Within DFT (r2SCAN), LiF (lithium fluoride) (P6$_{3}$/mmc) is found to have an optical dielectric constant calculated with r2SCAN of 1.86. Experimentally, LiF (rocksalt, Fm-3m) has an electronic permittivity of 1.92 (long-wavelength electronic).